When (111) cleavage with La replacing Ir atoms at the fracture plane in iridium (Ir) in Fm-3m, no. 225 (Γ_La = 3.91 nm⁻² (1 per 4 primitive 2D cells), cell charge q = 0, cleaved between atomic planes spaced by 2.22 Å) is calculated with DFT-r2SCAN (remark: this method missed its lab check; r2SCAN probably overstates the clean faces' magnetism), the change in the relaxed work of separation per La atom (its segregation energy from the crystal to the new surface, negative if it embrittles) is -4.24 eV and the relative change in the relaxed work of separation (from the pure crystal's) is -52.6 %.
When a bilayer of α-In2Se3-type Ga2Te3 (fourfold side up) on α-In2Se3-type Ga2Te3 (fourfold side down) midway between AbBcA BaCcB and AbBcA CbAaC stacking (sites lettered from the bottom, anions in capitals) is calculated with rev-vdW-DF2 (remark: not checked against measurements; rough, as the gap is nearly or fully closed; a layer's own planes slip at some shifts, so it may keep its form only by symmetry; sensitive to the choice of valence shells), the energy relative to AbBcA BaCcB stacking is 16.91 meV per unit cell and the interlayer spacing between the facing atomic planes is 3.211 Å.